DFT results

TiOsP [#189], r2SCAN structure; PBEsol + Boltzmann transport with a constant mean free path (remark: the same calculation in r2SCAN missed its lab check; so anisotropic that a polycrystal's value can lie far from the mean); apparent carrier density from the size of the mean Hall coefficient at 295 K 1.79 ×10²² cm⁻³; Hall mobility at 295 K per nm of mean free path 2.34 cm²/(V s)
HfCp(NMe2)3 adsorbed on 4H-SiC(0001), with one H on each top Si atom, coverage 1.02 per nm², intact; r2SCAN+rVV10 (remark: not checked against measurements); adsorption energy (negative if bound) -0.61 eV
HNMe2 adsorbed on fluorinated monoclinic HfO2(001), with 7.6 bridging F per nm², coverage 0.95 per nm², intact; r2SCAN+rVV10 (remark: not checked against measurements; one of several forms of this termination; the surface is metastable, as it has a lower form); adsorption energy (negative if bound) -1.80 eV
a regular Si-Si bond near the interface of Si4O5N2 on Si(001), 0.1 Å into the amorphous Si4O5N2 from interface 2, total charge 0, reaction: among the atoms of Si-Si + H2O, a step that breaks Si-Si and O-H and forms Si-H, Si-O and Si-H; r2SCAN + transition-state theory with a kT/h prefactor (remark: one path at one site in one model; a more direct path may be much lower; not checked against measurements); log10 of the zero-point-corrected forward rate per second (at 125 °C) -10.5; log10 of the zero-point-corrected forward rate per second (at 400 °C) -0.7; log10 of the zero-point-corrected reverse rate per second (at 125 °C) 6.0; log10 of the zero-point-corrected reverse rate per second (at 400 °C) 9.1